First-principles data

1. calcite-type GaBO3 in R-3c, temperature: 300, mass of: Ga, mass: 27.0: Boltzmann equation in the hybrid HSE06, with Ga's mass set to 27 mean lattice thermal conductivity at 300 K by the Boltzmann equation in HSE06, with one element's mass changed 25.91 W/(m K), lattice thermal conductivity in its best direction at 300 K by the Boltzmann equation in HSE06, with one element's mass changed 26.21 W/(m K), lattice thermal conductivity in its worst direction at 300 K by the Boltzmann equation in HSE06, with one element's mass changed 25.77 W/(m K), ratio of the best direction's lattice thermal conductivity to the worst's at 300 K by the Boltzmann equation in HSE06, with one element's mass changed 1.02, mean lattice thermal conductivity with one isotope of each element at 300 K by the Boltzmann equation in HSE06, with one element's mass changed 26.36 W/(m K), mean width of the phonons, as a share of their frequency, at 300 K by the Boltzmann equation in HSE06, with one element's mass changed 0.83 %
2. spinel MgSc₂S₄, temperature: 300, mass of: Mg, mass: 112.4: Boltzmann equation in the hybrid HSE06, with Mg's mass set to 112.4 mean lattice thermal conductivity at 300 K by the Boltzmann equation in HSE06, with one element's mass changed 9.08 W/(m K), lattice thermal conductivity in its best direction at 300 K by the Boltzmann equation in HSE06, with one element's mass changed 9.08 W/(m K), lattice thermal conductivity in its worst direction at 300 K by the Boltzmann equation in HSE06, with one element's mass changed 9.08 W/(m K), ratio of the best direction's lattice thermal conductivity to the worst's at 300 K by the Boltzmann equation in HSE06, with one element's mass changed 1.00, mean lattice thermal conductivity with one isotope of each element at 300 K by the Boltzmann equation in HSE06, with one element's mass changed 9.29 W/(m K), mean width of the phonons, as a share of their frequency, at 300 K by the Boltzmann equation in HSE06, with one element's mass changed 1.27 %
3. KAgV₂Te₂O₁₂ in #9, temperature: 300, mass of: K, mass: 107.9: Boltzmann equation in the hybrid HSE06, with K's mass set to 107.9 mean lattice thermal conductivity at 300 K by the Boltzmann equation in HSE06, with one element's mass changed 1.22 W/(m K), lattice thermal conductivity in its best direction at 300 K by the Boltzmann equation in HSE06, with one element's mass changed 1.33 W/(m K), lattice thermal conductivity in its worst direction at 300 K by the Boltzmann equation in HSE06, with one element's mass changed 1.07 W/(m K), ratio of the best direction's lattice thermal conductivity to the worst's at 300 K by the Boltzmann equation in HSE06, with one element's mass changed 1.24, mean lattice thermal conductivity with one isotope of each element at 300 K by the Boltzmann equation in HSE06, with one element's mass changed 1.23 W/(m K), mean width of the phonons, as a share of their frequency, at 300 K by the Boltzmann equation in HSE06, with one element's mass changed 4.25 %
4. 3C-GaP, temperature: 300, mass of: P, mass: 74.9: Boltzmann equation in the hybrid HSE06, with P's mass set to 74.9 mean lattice thermal conductivity at 300 K by the Boltzmann equation in HSE06, with one element's mass changed 58.04 W/(m K), lattice thermal conductivity in its best direction at 300 K by the Boltzmann equation in HSE06, with one element's mass changed 58.04 W/(m K), lattice thermal conductivity in its worst direction at 300 K by the Boltzmann equation in HSE06, with one element's mass changed 58.04 W/(m K), ratio of the best direction's lattice thermal conductivity to the worst's at 300 K by the Boltzmann equation in HSE06, with one element's mass changed 1.00, mean lattice thermal conductivity with one isotope of each element at 300 K by the Boltzmann equation in HSE06, with one element's mass changed 60.13 W/(m K), mean width of the phonons, as a share of their frequency, at 300 K by the Boltzmann equation in HSE06, with one element's mass changed 0.32 %
5. ZnMnS₂ in #115, temperature: 300, mass of: Mn, mass: 9.0: Boltzmann equation in the hybrid HSE06, with Mn's mass set to 9 (remark: without scattering by spins) mean lattice thermal conductivity at 300 K by the Boltzmann equation in HSE06, with one element's mass changed 19.48 W/(m K), lattice thermal conductivity in its best direction at 300 K by the Boltzmann equation in HSE06, with one element's mass changed 20.73 W/(m K), lattice thermal conductivity in its worst direction at 300 K by the Boltzmann equation in HSE06, with one element's mass changed 16.98 W/(m K), ratio of the best direction's lattice thermal conductivity to the worst's at 300 K by the Boltzmann equation in HSE06, with one element's mass changed 1.22, mean lattice thermal conductivity with one isotope of each element at 300 K by the Boltzmann equation in HSE06, with one element's mass changed 20.78 W/(m K), lattice thermal conductivity along a at 300 K by the Boltzmann equation in HSE06, with one element's mass changed 20.73 W/(m K)
6. MgZnSn3O8 in P63mc, temperature: 300, mass of: Zn, mass: 24.3: Boltzmann equation in the hybrid HSE06, with Zn's mass set to 24.3 mean lattice thermal conductivity at 300 K by the Boltzmann equation in HSE06, with one element's mass changed 13.19 W/(m K), lattice thermal conductivity in its best direction at 300 K by the Boltzmann equation in HSE06, with one element's mass changed 15.80 W/(m K), lattice thermal conductivity in its worst direction at 300 K by the Boltzmann equation in HSE06, with one element's mass changed 7.97 W/(m K), ratio of the best direction's lattice thermal conductivity to the worst's at 300 K by the Boltzmann equation in HSE06, with one element's mass changed 1.98, mean lattice thermal conductivity with one isotope of each element at 300 K by the Boltzmann equation in HSE06, with one element's mass changed 13.62 W/(m K), mean width of the phonons, as a share of their frequency, at 300 K by the Boltzmann equation in HSE06, with one element's mass changed 1.31 %
7. Y₂Hf₃N₆ in #12, temperature: 300, mass of: Y, mass: 178.5: Boltzmann equation in the hybrid HSE06, with Y's mass set to 178.5 mean lattice thermal conductivity at 300 K by the Boltzmann equation in HSE06, with one element's mass changed 3.97 W/(m K), lattice thermal conductivity in its best direction at 300 K by the Boltzmann equation in HSE06, with one element's mass changed 4.88 W/(m K), lattice thermal conductivity in its worst direction at 300 K by the Boltzmann equation in HSE06, with one element's mass changed 3.50 W/(m K), ratio of the best direction's lattice thermal conductivity to the worst's at 300 K by the Boltzmann equation in HSE06, with one element's mass changed 1.40, mean lattice thermal conductivity with one isotope of each element at 300 K by the Boltzmann equation in HSE06, with one element's mass changed 3.97 W/(m K), mean width of the phonons, as a share of their frequency, at 300 K by the Boltzmann equation in HSE06, with one element's mass changed 2.94 %
8. B2AsP in I-42d, temperature: 300, mass of: B, mass: 69.7: Boltzmann equation in the hybrid HSE06, with B's mass set to 69.7 mean lattice thermal conductivity at 300 K by the Boltzmann equation in HSE06, with one element's mass changed 113.72 W/(m K), lattice thermal conductivity in its best direction at 300 K by the Boltzmann equation in HSE06, with one element's mass changed 114.89 W/(m K), lattice thermal conductivity in its worst direction at 300 K by the Boltzmann equation in HSE06, with one element's mass changed 113.13 W/(m K), ratio of the best direction's lattice thermal conductivity to the worst's at 300 K by the Boltzmann equation in HSE06, with one element's mass changed 1.02, mean lattice thermal conductivity with one isotope of each element at 300 K by the Boltzmann equation in HSE06, with one element's mass changed 144.20 W/(m K), mean width of the phonons, as a share of their frequency, at 300 K by the Boltzmann equation in HSE06, with one element's mass changed 0.20 %